First-principles data

## MgO [Fm-3m], Pd on Mg's site, charge -1, spin 1/2, about D4h symmetry, nucleus: O with 5 Mg at 1.99 to 2.12 Å and 1 Pd at 2.24 Å, 2.24 Å from the atom with the most spin, mean of 4 alike
hybrid DFT (HSE06) results
isotropic ¹⁷O HFCC: -46.0 MHz
anisotropic part b of the ¹⁷O hyperfine interaction (A∥ = a_iso + 2b): -10.1 MHz
¹⁷O CQ: -1.24 MHz
asymmetry of the EFG tensor: 0.07
integrated spin magnetization in the atom's Voronoi volume: 0.057 electrons
net s-electron spin within the atom's projector augmented-wave sphere: 0.005 electrons

## C [No. 227], substitutional O impurity next to a substitutional O impurity (O_C–O_C), charge -1, spin 1/2, about Cs symmetry, nucleus: O with 2 C at 1.38 Å, part of the defect, 2.04 Å from the atom with the most spin
hybrid DFT (HSE06) results
isotropic ¹⁷O HFCC: -163 MHz
anisotropic part b of the ¹⁷O hyperfine interaction (A∥ = a_iso + 2b): -16.2 MHz
¹⁷O CQ: -13.0 MHz
asymmetry of the EFG tensor: 0.72
integrated spin magnetization in the atom's Voronoi volume: 0.100 electrons
net s-electron spin within the atom's projector augmented-wave sphere: 0.017 electrons

## wurtzite ZnO [P63mc], Cu on Zn's site next to Mg on Zn's site, charge 0, spin 1/2, about C1 symmetry, nucleus: O with 3 Zn at 1.96 to 1.97 Å and 1 Cu at 1.99 Å, 1.99 Å from the atom with the most spin
r2SCAN on HSE06 geometries results
remark: in a test radical the isotropic part was over 25% off the all-electron value
isotropic ¹⁷O HFCC: -9.57 MHz
anisotropic part b of the ¹⁷O hyperfine interaction (A∥ = a_iso + 2b): -7.64 MHz

## ZrHfO₄ [No. 7], Mn incorporated on the Hf sublattice (Mn_Hf), polar orthorhombic phase, Hf and Zr in alternate (001) planes, charge +1, spin 2, about C1 symmetry, nucleus: O with 2 Hf at 2.01 to 2.23 Å and 1 Zr at 2.16 Å, 4.01 Å from the atom with the most spin
PBEsol on HSE06 geometries results
remark: a state with opposed spins is lower; the ground state is unsure
isotropic ¹⁷O HFCC: -1.71 MHz
anisotropic part b of the ¹⁷O hyperfine interaction (A∥ = a_iso + 2b): -3.35 MHz
¹⁷O CQ: 1.55 MHz
integrated spin magnetization in the atom's Voronoi volume: 0.082 electrons

## monoclinic HfO₂, In incorporated on the Hf sublattice next to N incorporated on the O sublattice (In_Hf–N_O), charge +1, spin 1/2, on the O site with 3 Hf at a mean 2.08 Å, about C1 symmetry, nucleus: O with 1 N at 1.39 Å and 3 Hf at 2.24 to 2.29 Å, 1.39 Å from the atom with the most spin
DD-PBE0 on HSE06 geometries results
isotropic ¹⁷O HFCC: -11.9 MHz
anisotropic part b of the ¹⁷O hyperfine interaction (A∥ = a_iso + 2b): -21.3 MHz
¹⁷O CQ: -11.5 MHz
integrated spin magnetization in the atom's Voronoi volume: 0.113 electrons

## alpha-quartz SiO₂ [No. 154], Ga incorporated on the Si sublattice next to S incorporated on the O sublattice (Ga_Si–S_O), charge +2, spin 1/2, about C1 symmetry, nucleus: O with 1 S at 1.58 Å and 1 Si at 1.74 Å, 1.58 Å from the atom with the most spin
PBEsol on HSE06 geometries results
isotropic ¹⁷O HFCC: -9.86 MHz
anisotropic part b of the ¹⁷O hyperfine interaction (A∥ = a_iso + 2b): -31.0 MHz
¹⁷O CQ: -9.24 MHz
integrated spin magnetization in the atom's Voronoi volume: 0.178 electrons

## rutile SnO₂, Cr incorporated on the Sn sublattice (Cr_Sn), charge +1, spin 1/2, about D2h symmetry, nucleus: O with 1 Cr at 1.90 Å and 2 Sn at 2.12 to 2.14 Å, 1.9 Å from the atom with the most spin, mean of 4 alike
DD-PBE0 on HSE06 geometries results
remark: the ground state is unsure
isotropic ¹⁷O HFCC: 7.12 MHz
anisotropic part b of the ¹⁷O hyperfine interaction (A∥ = a_iso + 2b): 9.21 MHz
¹⁷O CQ: 3.72 MHz
integrated spin magnetization in the atom's Voronoi volume: -0.055 electrons

## beta-Ga₂O₃, N incorporated on the O sublattice next to a Ga self-interstitial (N_O–Gaᵢ), charge +1, spin 1/2, on the O site with 3 Ga at a mean 1.87 Å, about Cs symmetry, nucleus: O with 4 Ga at 1.95 to 2.06 Å, 1.95 Å from the atom with the most spin, mean of 2 alike
hybrid DFT (HSE06) results
remark: this charge is never the stable one
isotropic ¹⁷O HFCC: -78.1 MHz
anisotropic part b of the ¹⁷O hyperfine interaction (A∥ = a_iso + 2b): -11.3 MHz
¹⁷O CQ: -1.14 MHz
asymmetry of the EFG tensor: 0.78
integrated spin magnetization in the atom's Voronoi volume: 0.075 electrons
net s-electron spin within the atom's projector augmented-wave sphere: 0.009 electrons

## alpha-Al2O3 [R-3c], C on Al's site next to C on O's site, charge 0, spin 1/2, about C1 symmetry, nucleus: O with 4 Al at 1.86 to 1.98 Å, 2.78 Å from the atom with the most spin
r2SCAN on HSE06 geometries results
remark: in a test radical the isotropic part was over 25% off the all-electron value
isotropic ¹⁷O HFCC: -17.5 MHz
anisotropic part b of the ¹⁷O hyperfine interaction (A∥ = a_iso + 2b): -6.49 MHz

## bixbyite In2O3 [Ia-3], Al on In's site next to Mg on In's site, charge 0, spin 1/2, on the In site with 6 O at a mean 2.18 Å and the In site with 6 O at a mean 2.19 Å, about C1 symmetry, nucleus: O with 1 Al at 1.97 Å and 2 In at 2.26 to 2.35 Å, with the most spin
hybrid DFT (HSE06) results
remark: a lower, rearranged state exists
isotropic ¹⁷O HFCC: -46.2 MHz
anisotropic part b of the ¹⁷O hyperfine interaction (A∥ = a_iso + 2b): -117 MHz
¹⁷O CQ: -12.6 MHz
asymmetry of the EFG tensor: 0.13
integrated spin magnetization in the atom's Voronoi volume: 0.778 electrons
net s-electron spin within the atom's projector augmented-wave sphere: 0.011 electrons

## tetragonal TiSrO₃, Tc incorporated on the Ti sublattice (Tc_Ti), charge +1, spin 1, about C1 symmetry, nucleus: O with 1 Tc at 1.97 Å, 1 Ti at 1.99 Å and 2 Sr at 2.69 to 2.70 Å, 1.97 Å from the atom with the most spin
hybrid DFT (HSE06) results
remark: some of the distortion may be the host's own
isotropic ¹⁷O HFCC: -1.68 MHz
anisotropic part b of the ¹⁷O hyperfine interaction (A∥ = a_iso + 2b): 4.43 MHz
¹⁷O CQ: -3.62 MHz
asymmetry of the EFG tensor: 0.01
integrated spin magnetization in the atom's Voronoi volume: 0.109 electrons
net s-electron spin within the atom's projector augmented-wave sphere: 0.001 electrons

## ZnGaInO₄ [No. 10], W incorporated on the In sublattice (W_In), Ga and Zn ordered in rows, charge +2, spin 1/2, on the In site with 6 O at a mean 2.19 Å, about Ci symmetry, nucleus: O with 1 Ga at 2.03 Å, 1 W at 2.04 Å and 2 In at 2.29 to 2.30 Å, 2.04 Å from the atom with the most spin, mean of 2 alike
PBEsol on HSE06 geometries results
remark: sensitive to the k-mesh
isotropic ¹⁷O HFCC: -8.12 MHz
anisotropic part b of the ¹⁷O hyperfine interaction (A∥ = a_iso + 2b): -2.97 MHz
¹⁷O CQ: 1.25 MHz
integrated spin magnetization in the atom's Voronoi volume: 0.036 electrons

## hafnon (HfSiO₄), F incorporated on the O sublattice next to F incorporated on the O sublattice (F_O–F_O), charge +1, spin 1/2, about C2 symmetry, nucleus: O with 1 Si at 1.63 Å and 2 Hf at 2.13 to 2.24 Å, 3.41 Å from the atom with the most spin, mean of 2 alike
DD-PBE0 on HSE06 geometries results
remark: this charge is never the stable one
isotropic ¹⁷O HFCC: -12.4 MHz
anisotropic part b of the ¹⁷O hyperfine interaction (A∥ = a_iso + 2b): -2.47 MHz
¹⁷O CQ: -2.58 MHz
integrated spin magnetization in the atom's Voronoi volume: 0.032 electrons

## α-quartz GeO₂ [No. 152], Al incorporated on the Ge sublattice next to F incorporated on the O sublattice (Al_Ge–F_O), charge +1, spin 1/2, about C1 symmetry, nucleus: O with 1 Al at 1.82 Å and 1 Ge at 1.84 Å, with the most spin
r2SCAN on HSE06 geometries results
remark: HSE06, which gave the structure, may spread the hole too far; in a test radical the isotropic part was over 25% off the all-electron value
isotropic ¹⁷O HFCC: -79.5 MHz
anisotropic part b of the ¹⁷O hyperfine interaction (A∥ = a_iso + 2b): -101 MHz

## m-ZrO₂, Se incorporated on the O sublattice (Se_O), charge +1, spin 1/2, on the O site with 3 Zr at a mean 2.09 Å, about C1 symmetry, nucleus: O with 3 Zr at 2.09 to 2.20 Å, 2.58 Å from the atom with the most spin
r2SCAN on HSE06 geometries results
remark: this charge is never the stable one; in a test radical the isotropic part was over 25% off the all-electron value
isotropic ¹⁷O HFCC: -14.1 MHz
anisotropic part b of the ¹⁷O hyperfine interaction (A∥ = a_iso + 2b): -8.05 MHz

## cubic Y2O3 [Ia-3], N on O's site next to Si on Y's site, charge +3, spin 1/2, on the Y site with 6 O at a mean 2.28 Å, about C1 symmetry, nucleus: O with 4 Y at 2.22 to 2.35 Å, 3.12 Å from the atom with the most spin
DD-PBE0 on HSE06 geometries results
isotropic ¹⁷O HFCC: -1.58 MHz
anisotropic part b of the ¹⁷O hyperfine interaction (A∥ = a_iso + 2b): -1.28 MHz
¹⁷O CQ: 0.63 MHz
integrated spin magnetization in the atom's Voronoi volume: 0.006 electrons